Simulation summary

Q: What does r2SCAN+rVV10 give for a C dangling bond back-bonded to three Si atoms near the interface of SiO2 on the polar faces of 4H-SiC (model 2) (0.8 Å into the 4H-SiC from interface 2, the C face, (000-1), of 4H-SiC against SiO2, total charge 0, reaction: C• + H2 → C-H + H) (remark: one path at one site in one model; the same calculation in HSE06 missed its lab check)?
A: The energy barrier from the initial state to the transition state is 0.41 eV, the ETS − EFS is 0.35 eV and the ΔE = E_final − E_initial is 0.06 eV.

Task: estimate the r2SCAN result for a threefold-coordinated Ge atom with one dangling bond and three Ge neighbours, near the interface between GeO2 and Ge(001) (1.5 Å into the Ge from interface 2, total charge +1, reaction: Ge-H + H on an anion → bare Ge + H2) (remark: one path at one site in one model; a higher saddle may be missing; the reactants have a lower arrangement; a lower spin state wasn't relaxed; not checked against measurements).
Answer: energy barrier from the initial state to the transition state 1.33 eV

Q: What does r2SCAN give for a Si dangling bond (backed by two Si and one O) near the interface of HfO2 on Si(001) (0.4 Å into the Si from interface 1, the upper (001) face of Si against HfO2, total charge +1, reaction: among the atoms of Si-H + H in a bond of the channel, a step that breaks Si-H, Si-O and Si-H and forms Si-Si, Si-H, O-H and Hf-O) (remark: one path at one site in one model; a more direct path may be much lower; not checked against measurements)?
A: The energy barrier from the initial state to the transition state is 2.82 eV and the ETS − EFS is 1.93 eV.

Q: What does HISS give for a Si dangling bond with mixed back-bonding (two O, one Si) near SiO2-covered Si(110) (1.4 Å into the amorphous SiO2 from interface 1, total charge 0, reaction: Si-H → H in one of that atom's back bonds) (remark: one path at one site in one model; the bonds that change differ from those named; a lower spin state wasn't relaxed; the same calculation in HSE06 missed its lab check)?
A: The energy barrier from the initial state to the transition state is 2.91 eV and the ETS − EFS is 0.98 eV.

Task: estimate the r2SCAN result for an unsaturated bond on a Si atom bonded to three N atoms, close to the interface of Si3N4 on the polar faces of GaN (1.0 Å into the amorphous Si3N4 from interface 2, the N face, (000-1), of GaN against Si3N4, total charge 0, reaction: Si-H + HF → Si-F + H2) (remark: one path at one site in one model; not checked against measurements).
Answer: energy barrier from the initial state to the transition state 1.96 eV, ETS − EFS 1.78 eV and ΔE = E_final − E_initial 0.18 eV

Q: What does HSE06 give for V_O near the a-Al2O3/a-In3GaZn2O8 interface (0.4 Å into the amorphous Al2O3 from interface 2, total charge +1, reaction: H in the O vacancy → the vacancy + H on a nearby anion) (remark: one path at one site in one model; not checked against measurements)?
A: The energy barrier from the initial state to the transition state is 1.65 eV.

Task: estimate the r2SCAN result for V_O near the a-SiO2/a-InGaZnO4 interface (6.4 Å into the amorphous InGaZnO4 from interface 1, total charge +1, reaction: H in the O vacancy → the vacancy + H on a nearby anion) (remark: one path at one site in one model; not checked against measurements).
Answer: energy barrier from the initial state to the transition state 1.09 eV, ETS − EFS 0.92 eV and ΔE = E_final − E_initial 0.18 eV

Task: estimate the RPBE result for a Ge dangling bond (backed by two Ge and one O) near the interface of SiO2 on Ge(001) (0.6 Å into the Ge from interface 1, total charge 0, reaction: Ge• + H2 → Ge-H + H) (remark: one path at one site in one model; the released atom ends up bonded, not free; not checked against measurements).
Answer: energy barrier from the initial state to the transition state 0.75 eV